Calculated properties

Formula	Symmetry	System	Theory	Remark	Surface energy [J/m²]
HfTaO₄(101) surface	P4/mmm	film thickness 11.5 Å	PW91	doubtful: it includes the strain energy of another functional's geometry	0.9
SnGe₂SSe₂(11-20) surface	P3m1	film thickness 4.0 Å	r2SCAN+rVV10	doubtful: it includes the strain energy of another functional's geometry	0.2
TiGeO₄(001) surface	P2₁/c	film thickness 7.4 Å	PBEsol	-	1.3
Nb₃MoCN₂(100) surface	I4mm	film thickness 8.7 Å	PET-OMat-S (machine-learned potential)	-	1.3